Computed values

According to DFT (r2SCAN), interstitial B in Mg6In2N [P4/mmm] has a binding energy of one added B atom of -1.83 eV, a volume that one added B atom takes up of 11.5 Å³ and a change of the cell's net moment with one B atom added of 0.00 μB.

At the DFT (r2SCAN) level, the B(i) defect in RuYO3 [Pnma, no. 62] shows a binding energy of one added B atom of -0.86 eV, a volume that one added B atom takes up of 6.3 Å³ and a change of the cell's net moment with one B atom added of 1 μB.

According to DFT (r2SCAN), the B(i) defect in Fe4MnSi3 [Amm2, no. 38] has a binding energy of one added B atom of 0.60 eV, a volume that one added B atom takes up of 0.9 Å³ and a change of the cell's net moment with one B atom added of -2.28 μB.

According to DFT (r2SCAN), the B(i) defect in Ni5LaGe3 [Cmcm, no. 63] has a binding energy of one added B atom of -1.02 eV, a volume that one added B atom takes up of 7.6 Å³ and a change of the cell's net moment with one B atom added of 0.00 μB.

According to DFT (r2SCAN), the B(i) defect in Sc6N5 [C2/m, no. 12] has a binding energy of one added B atom of -0.72 eV, a volume that one added B atom takes up of 6.5 Å³ and a change of the cell's net moment with one B atom added of 0.00 μB.

At the r2SCAN+rVV10 level, the B(i) defect in In4BiTe3 [I4/mmm, no. 139] shows a binding energy of one added B atom of -2.65 eV, a volume that one added B atom takes up of 23.5 Å³ and a change of the cell's net moment with one B atom added of 0.00 μB.

At the r2SCAN+rVV10 level, interstitial B in Cd3Se2S [Cc] (remark: may include the filling of a band) shows a binding energy of one added B atom of -3.75 eV.